Simulation summary

Calculations on a NbCrTe5(001) slab [#11] (20.1 Å film) with HSE06 yield a net spin moment of 0.4 μB/atom.

Calculations on a neutral He_{i} center in Cr3N [#149] (24-atom cell, N-rich) with MS1 (remark: doubtful: it includes the strain energy of another functional's geometry) yield a defect formation enthalpy ΔH_f of 2.8 eV.

Calculations on a neutral S_{Bi} center in YTl2BiS4 [#10] (32-atom cell, from the pure elements) with r2SCAN+rVV10 yield a defect formation enthalpy ΔH_f of 2.8 eV.

With HSE06, we obtain for Nb8Pb [I4/mmm] a V/N of 19 Å³/atom.